## amorphous HfO₂ with 6.7 OH groups/nm², surface O atom (bonded to 3 Hf, and to In of the adsorbate; 2.5 Å below the adsorbate-free surface's top heavy atom) beside intact adsorbed InMe3, adsorption density 0.84 nm⁻²
HSE06 ΔSCF on r2SCAN+rVV10 geometries results
remark: its lab check passed, but had no case like this; one small patch, and a learned potential made the glass
core-level O 1s binding energy (from the vacuum level of the adsorbate-free surface, calibrated to one measured line): 534.38 eV
core-level O 1s binding-energy shift (relative to the substrate's own line): 0.03 eV

## cell of 8 TiO₂ units in the α-PbO₂ structure with 1 Ti exchanged for Sb and 1 O for N, most stable configuration found, fully relaxed cell, P1 symmetry
r2SCAN+rVV10 results
remark: not checked against measurements; the α-PbO2-type cell's phonons weren't tested
shortest lattice constant: 4.566 Å
middle lattice constant: 4.928 Å
longest lattice constant: 5.528 Å
volume per formula unit: 31.10 Å³
largest displacement from an ideal site: 0.16 Å

## w-GaN with 12.5% O on the anion sublattice and 4.17% compensating vacancies on the cation sublattice, Ga₄₆N₄₂O₆ supercell, zero stress
r2SCAN+rVV10 results
remark: not checked against measurements
electromechanical coupling kt²: 1.9 %

## amorphous phase of In-Ga-Zn-O with 1:1:2 cation stoichiometry, O atom (bonded to 1 Ga and 2 Zn; 3.45 Å from the defect) at an O vacancy holding one H (charge +1; as H on metal; the missing O was bonded to 1 In, 1 Ga and 2 Zn; nearest metals Zn at 2.0 Å, Zn at 2.0 Å, In at 2.2 Å, Ga at 2.5 Å and Zn at 3.4 Å)
r²SCAN results
remark: such values missed their lab check; a learned potential made the glass
quadrupole coupling C_Q of ¹⁷O: 4.44 MHz
field-gradient asymmetry η: 0.38

## α-quartz SiO₂, Al atom occupying a Si lattice site (Al_Si)
HSE06 results
remark: a lower state may be missing; the host's gap may be too narrow; not checked against measurements
transition level above valence band (+1/0): 0.20 eV
transition level below conduction band (+1/0): 7.61 eV
transition level above valence band (0/-1): 1.34 eV
transition level below conduction band (0/-1): 6.48 eV

## Al(N(CH3)2)2Br adsorbed on Al-terminated γ-TiAl(110)
r2SCAN+rVV10//rev-vdW-DF2 results
remark: the same calculation in rev-vdW-DF2 missed its lab check; the slab's lower magnetic state isn't used
adsorption energy (negative if bound): -3.07 eV
formation energy (against Al(s), HBr(g), CH4(g), NH3(g) and H2(g)): -0.43 eV

## gas-phase ion-pair dissociation e⁻ + TaFCl₂ → TaCl₂⁺ + F⁻ + e⁻
r2SCAN-D4//ωB97X-D3(BJ) results
remark: not checked against measurements; a ground state's spin is unsure
thermochemical threshold energy at 0 K: 10.89 eV

## H-terminated Ge(100)-(2×1) (one H per dimer atom), etch step (*Ge)GeF3 + HF(g) + HF(g) → *GeH + GeF4(g) + HF(g) (HF breaking the last Ge-Ge back bond, with a second HF as the proton's relay; once the site has reacted with 2 HF), computational cell spanning 1.28 nm² in the surface plane
r2SCAN+rVV10 results
remark: its k-points omit Γ, so the gap may be too wide; may include the relief of strain in an etched pit; other bonds change too
highest occupied level of the slab (after the step, with any gaseous product gone, relative to vacuum): -4.80 eV
lowest unoccupied level of the slab (after the step, with any gaseous product gone, relative to vacuum): -3.44 eV

## reactant complex of the gas-phase reaction HfCpCl3 + Si(NH2)(OSiH3)3 → Hf(NHSi(OSiH3)3)Cl3 + CpH, singlet; second reactant: a molecular model of an amino group on oxide; surface modeled: silicon oxynitride
PBE0-D3(BJ)//ωB97X-D3(BJ) results
remark: not checked against measurements
enthalpy at 298 K relative to the separated reactants: -87.0 kJ/mol

## amorphous Al₂O₃ with 7.2 OH groups/nm², F atom (in ClF; bonded to Cl) of reacted ClF3 (split into ClFO (with O from the slab, with no bond to the surface) and 2 × F (on Al)), adsorption density 0.90 nm⁻²
HSE06 ΔSCF on r2SCAN+rVV10 geometries results
remark: not checked against measurements; one small patch, and a learned potential made the glass; the surface is metastable, as it has a lower form; other products may be lower; less sure, as electrons probably drifted into a level that the hole pulls down
core-level F 1s binding-energy shift (relative to F bonded to Cl in gaseous ClF3, the mean over its unlike such atoms): -2.26 eV

## bare Ru(0001), reaction [C4H10O3P]H* + HfCl4 → [C4H10O3P]HfCl3* + HCl at a full inhibitor layer of butylphosphonic acid (bound by BuPO3H2 → PC4H10O3* + ½ H2; 5.7 per nm²), less one molecule per cell,, 1.57 nm² cell
r2SCAN+rVV10 results
remark: the reference layer relaxed to a lower form
Bader charge of the reacting O atom at the transition state: -1.44 e
Bader charge of the reacting H atom at the transition state: 0.62 e
Bader charge of the reacting Hf atom at the transition state: 2.58 e
Bader charge of the reacting Cl atom at the transition state: -0.69 e

## adsorbate-free TiN(100) paired with non-crystalline SiO₂ bearing 4.1 OH per square nanometre, initial uptake of RuO4 after the inhibitor thiophene (100 Pa; a layer with a one-molecule gap in each cell wherever it stays), precursor partial pressure 10 Pa
transition-state theory on r2SCAN+rVV10 (no better than guessing on published processes) results
remark: this method missed its lab check on sticking probabilities; first steps on ideal surfaces, not a film's selectivity; one patch of a glass that a learned potential made; the limits are for a further step that takes 1 s or no time; the slab has a lower form; this approach missed its lab check on selectivity
lower limit of log10 of the uptake rate on TiN(100) over that on SiO2 (150 °C): 11.3
lower limit of log10 of the uptake rate on TiN(100) over that on SiO2 (250 °C): 10.0
lower limit of log10 of the uptake rate on TiN(100) over that on SiO2 (350 °C): 9.1
upper limit of log10 of the uptake rate on TiN(100) over that on SiO2 (150 °C): 23.4
upper limit of log10 of the uptake rate on TiN(100) over that on SiO2 (250 °C): 22.0
upper limit of log10 of the uptake rate on TiN(100) over that on SiO2 (350 °C): 21.1

## extra ruthenium atom in porous organosilicate glass (SiCOH) with a 2:3 methyl-to-Si ratio, Fermi level at the middle of the band gap
PBEsol on r2SCAN geometries results
remark: not checked against measurements; the glass is a bond-switching model
most stable charge state: 0.00 e

## polar orthorhombic (Pca21) ZrO2 with Ge on 3.12% of the cation sites, stress-free, one quasi-random Zr31GeO64 cell, lowest unconstrained path found for polarization reversal in 32 formula units
LDA results
remark: not checked against measurements
switching barrier: 18.0 meV per formula unit

## amorphous InGaZnO₄ quenched at 3 K/ps, O atom (bonded to 1 In, 1 Ga and 2 Zn; 3.78 Å from the defect) at an O vacancy holding one H (charge -1; as H on metal; the missing O was bonded to 1 In, 1 Ga and 2 Zn; nearest metals Ga at 1.7 Å, Zn at 1.9 Å, In at 2.4 Å, Zn at 2.5 Å and Ga at 3.5 Å)
r²SCAN results
remark: not checked against measurements; a learned potential made the glass; it may ionize in a larger cell; metals trap two of the electrons, and in HSE06 such forms are almost never as stable as charge +1; without the cell's charged background, about 0.2 eV higher per unit of positive charge; with the core hole its sign may differ
initial-state O 1s binding-energy shift (relative to its element's mean in the defect-free film): -0.33 eV
initial-state O 1s binding-energy shift (relative to the same atom without the defect): -0.30 eV

## bare Rh(111), Ti atom (in Cl3Ti; bonded to 3 Cl, and to 3 Rh of the surface) of the adsorbed product of the step TiCl4 → TiCl3* + Cl*, coverage 1.01 per nm²
PBEsol ΔSCF on r2SCAN+rVV10 geometries results
remark: its lab check passed, but had no case like this; its calibration, in a metal, may not carry over; the product may have lower forms; less sure for a transition metal in a compound
core-level Ti 2p3/2 binding energy (from the Fermi level, calibrated to one measured line): 454.95 eV

## dissociation of CH₃NCH₂* into CH₃NCH* and H* on N-terminated ε-TaN(101̄1)
RPBE//rev-vdW-DF2 results
remark: not checked against measurements
reaction energy (each species adsorbed separately): -0.63 eV

## amorphous In-Ga-O with In:Ga = 3:1, O atom (bonded to 3 In; 2.59 Å from the defect) at interstitial H (charge -1; as a hydroxyl; nearest metals In at 2.4 Å, In at 2.5 Å, In at 2.6 Å, Ga at 2.9 Å and In at 2.9 Å)
r²SCAN results
remark: such values missed their lab check; a learned potential made the glass; it may ionize in a larger cell; metals trap two of the electrons, and in HSE06 such forms are almost never as stable as charge +1
quadrupole coupling C_Q of ¹⁷O: 4.54 MHz
field-gradient asymmetry η: 0.77

## the intermediate in the aqueous cleavage of the Si-F bond of SiH(SiH3)2-F (a cluster model of silicon after a halogen's etch) by OH⁻, 3 further explicit waters, etchant at 1 mol/L, associative path; at this point: adduct
ωB97M-V/SMD//B3LYP-D4 results
Si-F Wiberg bond order (bond to the leaving group): 0.32
intrinsic atomic orbital charge on the central Si: 0.75 e
intrinsic atomic orbital charge on the leaving F: -0.67 e
Si-O Wiberg bond order (new bond): 0.52

## Nb, diffusion of the Mn_Nb-V_Nb complex, path: the lowest for long-range travel
r²SCAN results
remark: an unconfirmed saddle; the same calculation in PBEsol missed its lab check
lowest principal value of the saddle's elastic dipole less the ground state's orientation average (positive if it expands the crystal): -3.1 eV
middle principal value of the saddle's elastic dipole less the ground state's orientation average (positive if it expands the crystal): 6.5 eV
highest principal value of the saddle's elastic dipole less the ground state's orientation average (positive if it expands the crystal): 6.5 eV

## I2 stacking fault on (0001) in a random wurtzite Al0.833In0.167N alloy, unsegregated
r²SCAN results
remark: this method missed its lab check
fault energy: 139 mJ/m²

## gaseous Ir(C2H4), name: (ethylene)iridium
ωB97M-V//ωB97X-D3(BJ) results
change in the cation's energy on relaxing from the neutral's geometry: -0.05 eV

## SiFCH3 adsorbed on Si-terminated tetragonal MoSi2(112)
rev-vdW-DF2 results
remark: this method missed its lab check
formation energy (against CH4(g), SiH4(g), HF(g) and H2(g)): -1.58 eV

## β-Si₃N₄(0001) with 6.0 NH₂/nm² and 6.0 NH/nm², band of the free N-H stretch of hydrogen-bonded NH2 bonded to Hf and Si (one mode per cell) at the reacting site after the step N-HfCl3* + NH3 → N-HfCl2(NH2)* + HCl (earlier: HfCl4 binds at N-H and loses Cl as HCl), cell covering 1.5 square nanometres
GGA-PBEsol results
remark: such values missed their lab check in r2SCAN+rVV10; the product may have lower forms
harmonic wavenumber: 3345 cm-1

## Mg at the fcc Cu Σ17(410)[001] symmetric tilt grain boundary, one Cu atom replaced by solute per 0.79 nm² of GB, 1.9 Å from the boundary plane
r²SCAN results
remark: this method missed its lab check
segregation energy from a substitutional site in bulk Cu (negative if bound): -0.10 eV

## clean Si(001)-2x1, reaction SbH3(g) → SbH2* + H* (dissociative adsorption) at neighbouring atoms of two dimers in one row (bare Si and bare Si), cell cross-section 2.36 nm² parallel to the surface
r2SCAN+rVV10 results
remark: not checked against measurements
adsorption energy before reaction (negative if bound): -0.66 eV

## P6_3mc ZnO with a substitutional Ge_Zn concentration of 8.8×10²⁰ cm⁻³ (2.08% of Zn sites), periodic dopants in the neutral charge state, lattice vectors of the r2SCAN-relaxed undoped host, spin-orbit effects omitted
LAK on r2SCAN geometries results
remark: the same calculation in HSE06 missed its lab check
rise of the absorption edge (undoped host with as many electrons in rigid bands): 1.615 eV
optical effective mass (undoped host with as many electrons in rigid bands): 0.520 m_e
unscreened plasma energy (undoped host with as many electrons in rigid bands): 2.16 eV

## P-doped Si₃Ge (P-4m2, 2.08% of Ge sites substituted, 2.5×10²⁰ cm⁻³), ordered-alloy model without spin-orbit coupling, periodic arrangement of neutral dopant atoms, undoped bulk r2SCAN cell dimensions
LAK on r2SCAN geometries results
remark: the same calculation in HSE06 missed its lab check
calculated change in the band gap on doping (between the host-like band edges): -0.024 eV

## beta-Ga₂O₃, Cr atom occupying a Ga lattice site (Cr_Ga), charge +2, spin 1/2, on the Ga site with 4 O at a mean 1.84 Å, about Cs symmetry, nucleus: Ga with 4 O at 1.82 to 1.92 Å, 3.06 Å from the atom with the most spin, mean of 2 alike
r2SCAN on HSE06 geometries results
quadrupole coupling eQVzz/h of ⁶⁹Ga: 35.2 MHz
net spin on the atom (in its Voronoi cell): 0.006 electrons

## antipolar Pbca-ZrO₂ with 3.12% of the host cations replaced by calcium and 1.56% of the oxygen sites left vacant to compensate, coherent with the (111) plane of the polar phase at +3% biaxial strain, in its own most stable orientation, one SQS supercell (Zr₃₁CaO₆₃)
LDA results
remark: not checked against measurements
shortest edge of the pseudocubic cell: 5.071 Å
middle edge of the pseudocubic cell: 5.103 Å
longest edge of the pseudocubic cell: 5.280 Å

## binding of C₂H₄O₂ to [MoO₄]²⁻ in water to give [MoO₃(C₂H₃O₂)(OH)]²⁻, ligand, in any protonation state: acetate
ωB97M-V/SMD//B3LYP-D4 with 12 explicit outer waters results
remark: not checked against measurements, and ωB97M-V/SMD's mean absolute error on binding constants is 1.8 log units; a species often fell apart among outer waters
log10 of the equilibrium constant at 25 °C: -1.4
standard Gibbs energy of reaction at 25 °C: 7.9 kJ/mol

## gas-phase reaction NbF4(NEt2) → NbF4 + NEt2
ωB97M(2)//PBE0-D3(BJ) results
remark: not checked against measurements
bond dissociation enthalpy at 298 K: 309.8 kJ/mol